Simulation summary

[r²SCAN] underdense amorphous InGaZnO4 of density 5.24 g/cm³, Zn atom (with a share of the trapped electrons; neighbours O at 1.91 and 1.97 Å; nearest metal In at 2.63 Å; 1.79 Å from the defect) at an O vacancy (charge 0; the missing O was bonded to 1 In and 3 Zn; nearest metals Zn at 1.8 Å, In at 1.9 Å, Zn at 2.3 Å and Zn at 2.7 Å) (remark: such values missed their lab check; a learned potential made the glass): ⁶⁷Zn C_Q = 40.7 MHz, EFG asymmetry parameter η = 0.39